Simulation summary

hybrid DFT (HSE06) predicts that the (110) surface of stannite Cu2MnSnSe4 (I-42m) (ending in 0.5 Se (out of Cu2Se2) over MnSnSe2, from the bulk band edges) has an electron affinity of 4.84 eV.